First-principles data

reaction Si2* → 2 Si* on Si-terminated TaSi2(10-12)
functional: harmonic transition-state theory on r2SCAN+rVV10//rev-vdW-DF2
remark: the same calculation in rev-vdW-DF2 missed its lab check on barriers; the saddle has no imaginary mode on a rigid slab; the surface itself rearranges
log10 of the backward rate constant in s⁻¹ (300 °C, per site at unit coverages): 8.8

the reaction Mo(H2O)(NH)* → Mo(NH)* + H2O* on Mo/N-terminated β-Mo2N(001)
functional: harmonic transition-state theory on r2SCAN+rVV10//rev-vdW-DF2
remark: the same calculation in rev-vdW-DF2 missed its lab check on barriers; the program warned about an electronic state
log10 of the backward rate constant in s⁻¹ (300 °C, per site at unit coverages): 10.4

the reaction cyclo[CH2CH2CH2CHCH]* → cyclo[CH2CH2CHCHCH]* + H* on Al-terminated Al3Ta(110)
functional: harmonic transition-state theory on r2SCAN+rVV10//rev-vdW-DF2
remark: the same calculation in rev-vdW-DF2 missed its lab check on barriers; a lower minimum than the products' lies just after the saddle
log10 of the backward rate constant in s⁻¹ (300 °C, per site at unit coverages): 4.7

reaction O2* → 2 O* on Ru(0001) precovered with 2.0 tmm per nm², 1.02 nm² cell, tmm: trimethylenemethane
functional: harmonic transition-state theory on RPBE//rev-vdW-DF2
remark: no saddle, as the path falls straight to the products
log10 of the backward rate constant in s⁻¹ (300 °C, per site at unit coverages): -15.6

surface step Ti(CH3)Cl3* + SiH3* → Ti(CH3)Cl2* + SiH3Cl* on the silicon-terminated (111) face of C54 TiSi2
functional: harmonic transition-state theory on rev-vdW-DF2
remark: this method missed its lab check on barriers; a pose that displaces a surface atom is lower; a pose with a barely broken bond is lower
log10 of the backward rate constant in s⁻¹ (300 °C, per site at unit coverages): 7.5

reaction HI* → H* + I* on Al-terminated θ-CuAl2(001) precovered with 10.9 F per nm², surface cell area 1.46 nm²
functional: harmonic transition-state theory on optB88-vdW//rev-vdW-DF2
remark: the same calculation in rev-vdW-DF2 missed its lab check on clean surfaces' barriers; the surface itself rearranges; the layer has a lower arrangement that the search missed; counts from the reactant's rearranged layer; the top may be too high, as its layer is in a higher form than the reactant's; the search may have missed a lower arrangement of the layer; may include a further rebuilding of the surface; only an estimate, as no saddle converged
log10 of the backward rate constant in s⁻¹ (300 °C, per site at unit coverages): -5.0

on Ir(211), the step SiH2OC(CH3)(CHC(CH3)(O))(a) → acac(a) + SiH2(a), acac: acetylacetonate
functional: harmonic transition-state theory on rev-vdW-DF2
remark: this method missed its lab check on barriers; the saddle has no imaginary mode on a rigid slab; the barrier may be too low, as DFT didn't follow the whole path
log10 of the backward rate constant in s⁻¹ (300 °C, per site at unit coverages): 5.1

elementary step WOCl4* + SiCl3* → WOCl3* + SiCl4* on Si-terminated tetragonal WSi2(112)
functional: harmonic transition-state theory on r2SCAN+rVV10//rev-vdW-DF2
remark: the same calculation in rev-vdW-DF2 missed its lab check on barriers; the surface itself rearranges; a lower path, on which other bonds change too, may exist; the barrier may be far too high, as the path may not begin at the reactant's lowest pose; further bonds break past the saddle
log10 of the backward rate constant in s⁻¹ (300 °C, per site at unit coverages): -8.8

elementary step Ni(acac)2* + H* → Ni(acac)* + acacH* over Ni(111), Hacac: acetylacetone (enol), acac: acetylacetonate
functional: harmonic transition-state theory on r2SCAN+rVV10//rev-vdW-DF2
remark: the same calculation in rev-vdW-DF2 missed its lab check on barriers; close to its periodic image, so may depend on the cell's size; the saddle is only one stage's, and another may be higher; DFT didn't follow the whole path
log10 of the backward rate constant in s⁻¹ (300 °C, per site at unit coverages): 9.2

reaction H2* + Br* → HBr* + H* on N-terminated ε-TaN(10-11)
functional: harmonic transition-state theory on rev-vdW-DF2
remark: this method missed its lab check on barriers; the barrier may be too low, as DFT didn't follow the whole path; a reactant or product has no intact minimum
log10 of the backward rate constant in s⁻¹ (300 °C, per site at unit coverages): 3.2

acac transfer from adsorbed Al(acac)(CH3)2 to the Al/Ir-terminated IrAl(110) surface to leave adsorbed Al(CH3)2, acac: acetylacetonate
functional: harmonic transition-state theory on rev-vdW-DF2
remark: this method missed its lab check on barriers; the saddle has no imaginary mode on a rigid slab; the barrier may be far too high, as the path may not begin at the reactant's lowest pose; DFT didn't follow the whole path
log10 of the backward rate constant in s⁻¹ (300 °C, per site at unit coverages): 6.6
log10 of the reaction probability per collision from the gas (300 °C): -2.4

elementary step NH3(ads) + Cl(ads) → NH2(ads) + HCl(ads) on the Al-terminated (110) surface of Al3Ti
functional: harmonic transition-state theory on RPBE//rev-vdW-DF2
log10 of the backward rate constant in s⁻¹ (300 °C, per site at unit coverages): 7.7

H–N bond scission of NH* to H* + N* over the Si termination of tetragonal MoSi2(112)
functional: harmonic transition-state theory on optB88-vdW//rev-vdW-DF2
remark: the same calculation in rev-vdW-DF2 missed its lab check on barriers; the surface itself rearranges
log10 of the backward rate constant in s⁻¹ (300 °C, per site at unit coverages): 1.3

surface reaction Si2Cl6* → SiCl2SiCl3* + Cl* on the Ni-terminated δ-Ni2Si(100) surface (axes b < a < c)
functional: harmonic transition-state theory on r2SCAN+rVV10//rev-vdW-DF2
remark: the same calculation in rev-vdW-DF2 missed its lab check on barriers; a pose with a barely broken bond is lower; the saddle is mainly another motion than the bond's breaking
log10 of the backward rate constant in s⁻¹ (300 °C, per site at unit coverages): -5.4

the reaction W((CH3)3CN)2* → W(CH3C(CH2)(CH3)N)((CH3)3CN)* + H* on W(110)
functional: harmonic transition-state theory on rev-vdW-DF2
remark: this method missed its lab check on barriers; a ligand is bound by another atom than usual
log10 of the backward rate constant in s⁻¹ (300 °C, per site at unit coverages): 0.7

reaction NH2* + NH* → NH3* + N* on N/Ti-terminated TiN(100)
functional: harmonic transition-state theory on optB88-vdW//rev-vdW-DF2
remark: the same calculation in rev-vdW-DF2 missed its lab check on barriers; a lower minimum than the products' lies just after the saddle
log10 of the backward rate constant in s⁻¹ (300 °C, per site at unit coverages): 11.5

HCl(ads) → Cl(ads) + H(ads) on Mo(110) at 8.0 nm⁻² N precoverage, surface cell area 1.12 nm²
functional: harmonic transition-state theory on rev-vdW-DF2
remark: this method missed its lab check on clean surfaces' barriers
log10 of the backward rate constant in s⁻¹ (300 °C, per site at unit coverages): -0.9

Si2H6* dissociation to 2 SiH3* on Rh(111) pre-covered with 4.0 Cl atoms/nm², surface cell area 1.01 nm²
functional: harmonic transition-state theory on rev-vdW-DF2
remark: this method missed its lab check on clean surfaces' barriers; an adsorbed state may be short-lived; the path may rise further; only an estimate, as no saddle converged; further bonds break past the saddle
log10 of the backward rate constant in s⁻¹ (300 °C, per site at unit coverages): -16.1

CH3CHC_ad → CH2CHC_ad + H_ad on PtSi (011) (Si-terminated, axes b < a < c)
functional: harmonic transition-state theory on r2SCAN+rVV10//rev-vdW-DF2
remark: the same calculation in rev-vdW-DF2 missed its lab check on barriers
log10 of the backward rate constant in s⁻¹ (300 °C, per site at unit coverages): -0.5

reaction BC* → B* + C* on Ni/Si-terminated NiSi(111)
functional: harmonic transition-state theory on optB88-vdW//rev-vdW-DF2
remark: the same calculation in rev-vdW-DF2 missed its lab check on barriers; the surface itself rearranges
log10 of the backward rate constant in s⁻¹ (300 °C, per site at unit coverages): 2.8

reaction Ru(EtCp)2* → Ru(cyclo[C(CHCH3)CHCHCHCH])(EtCp)* + H* on Ru/Si-terminated CsCl-type RuSi(110)
functional: harmonic transition-state theory on RPBE//rev-vdW-DF2
log10 of the backward rate constant in s⁻¹ (300 °C, per site at unit coverages): 13.1
log10 of the reaction probability per collision from the gas (300 °C): -22.6

breakdown of Co(CH2CCH2)(CO)2 already adsorbed on cobalt (0001) into Co(CO)2* and CH2CCH2*
functional: harmonic transition-state theory on optB88-vdW//rev-vdW-DF2
remark: the same calculation in rev-vdW-DF2 missed its lab check on barriers; the program warned about an electronic state
log10 of the backward rate constant in s⁻¹ (300 °C, per site at unit coverages): 10.6

reaction Mo((CH3)3CN)(N(CH3)2)* → Mo((CH3)3CN)* + N(CH3)2* on Si-terminated Mo5Si3(110)
functional: harmonic transition-state theory on rev-vdW-DF2
remark: this method missed its lab check on barriers; the barrier may be too low, as DFT didn't follow the whole path
log10 of the backward rate constant in s⁻¹ (300 °C, per site at unit coverages): 4.5

the reaction SiH3I* → SiH2I* + H* on Si/Ti-terminated Ti5Si3(0001)
functional: harmonic transition-state theory on optB88-vdW//rev-vdW-DF2
remark: the same calculation in rev-vdW-DF2 missed its lab check on barriers; the program warned about an electronic state; the barrier may be too low, as DFT didn't follow the whole path; it probably has a faster way to split
log10 of the backward rate constant in s⁻¹ (300 °C, per site at unit coverages): 0.9
log10 of the reaction probability per collision from the gas (300 °C): 0.0